TiN (100), bare, reaction [C4H10O3Si]H* + MoO2Cl2 → [C4H10O3Si]MoOCl2(OH)* at a full inhibitor layer of butyltrihydroxysilane (bound by Si(nBu)(OH)3 → SiC4H11O3* + ½ H2; 5.6 per nm²), less one molecule per cell,, 1.78 nm² cell by r²SCAN+rVV10 (remark: not checked against measurements; the top may be a constrained point on the way into the layer) => apparent barrier (transition state vs. separated reactants) -0.58 eV